pristine NiAl(110), recoil ejection of Ni from the surface, surface-normal outward recoil, Er = 6.227 eV, Ni with 4 Ni-Ni / 6 Ni-Al bonds to the surface, 0.17 Å below the topmost atom, lateral cell 0.92 nm², 0 K, one trajectory by r2SCAN molecular dynamics → E⊥(Ni) at t = 129.4 fs 0.45 eV, E⊥(Ni) at t = 180.05 fs 0.21 eV